First-principles data

MACE-MPA-0 (machine-learned potential) gives the (11-20) surface of NaSbSeTe (R3m) (10.6 Å film) a surface formation energy of 0.3 J/m2.
PBE gives In4Sb3As (P-43m) (remark: doubtful) a calculated Vickers hardness (empirical relation) of 2.039 GPa, a polycrystalline P-wave velocity of 3.254 km s⁻¹, an aggregate shear-wave velocity VS of 1.586 km s⁻¹ and a θD^el of 162.5 K.
r2SCAN gives the (10-10) surface plane of Mg3SSe2 (P-3m1) (13.1 Å thick) a CBM depth below vacuum of 3.4 eV.
PBE predicts that the point defect B_Si in Ge3Si (R-3m) (on 1 of 8 sublattice sites) has a cell parameter a of 3.981 Å, a c lattice constant of 39.11 Å, a ⟨dNN⟩ (dopant site, 4-fold coordination) of 2.167 Å and an atomic volume change ΔΩ/Ω0 of -2.656 %.
PET-OMAD-S (machine-learned potential) gives the point defect P_C in ZnSiCS (R3m) (on 1 of 7 sublattice sites) an energy of substitution of -1.7 eV.
r2SCAN predicts that In3GaAs2Sb2 (Pmm2) has a theoretical band-gap energy of 0.0 eV.
PBE gives Y substituting for Hf (site 1 of 2) in Hf3ZrS8 (P-3m1) (1 in 9) (remark: doubtful) a theoretical maximum gap around the Fermi energy of 0.589 eV.
PBE predicts that the point defect O_N (next to 1 Hf and 5 Zr) in ZrHfN2 (P4/nmm) (on 1 of 16 sublattice sites) has a DOS within ~0.4 eV of EF of 0.305 states/eV per atom.